{"compound": "4H-SiC", "system": "chlorine substituting for carbon adjacent to gallium substituting for silicon (Cl_C–Ga_Si), 4H polytype, charge -2, on the C site with 4 Si at 1.88 to 1.90 Å and the Si site with 4 C at 1.88 to 1.89 Å, atom: Cl with 3 Si at 2.13 to 2.60 Å and 1 Ga at 2.30 Å, part of the defect", "method": "r2SCAN ΔSCF", "remark": "such values missed their lab check, which had only other elements", "core-level Cl 2p binding-energy shift (relative to Cl on C's site at charge +3) [eV]": -3.20, "initial-state part of the Cl 2p shift (relative to Cl on C's site at charge +3) [eV]": -3.32, "final-state (screening) part of the Cl 2p shift (relative to Cl on C's site at charge +3) [eV]": 0.12}
{"compound": "β-Ga₂O₃", "system": "calcium substituting for gallium adjacent to chlorine substituting for oxygen (Ca_Ga–Cl_O), charge 0, on the Ga site with 6 O at 1.94 to 2.07 Å and the O site with 3 Ga at 1.84 to 1.94 Å, atom: Cl with 2 Ga at 2.24 to 2.39 Å, 1 Ca at 2.55 Å and 3 O at 2.74 to 2.85 Å, part of the defect", "method": "HSE06 ΔSCF on r2SCAN geometries", "remark": "such values missed their lab check, which had only other elements", "core-level Cl 2p binding-energy shift (relative to Cl on O's site at charge +1) [eV]": -0.49}